According to r2SCAN meta-GGA, an O atom (bonded to 2 Ga and 2 Zn; 3.94 Å from the defect) at an O vacancy holding one H (charge -1; as H on metal; the missing O was bonded to 3 Ga; nearest metals Ga at 1.5 Å, Ga at 2.0 Å, Zn at 2.7 Å, Ga at 2.8 Å and Zn at 3.4 Å) in amorphous Ga-Zn oxide (Ga:Zn = 2:1) (remark: not checked against measurements; a learned potential made the glass; metals trap two of the electrons; without the cell's charged background, about 0.2 eV higher per unit of positive charge; with the core hole its sign may differ) has an initial-state O 1s binding-energy shift (relative to its element's mean in the defect-free film) of 0.16 eV and an initial-state O 1s binding-energy shift (relative to the same atom without the defect) of -0.12 eV.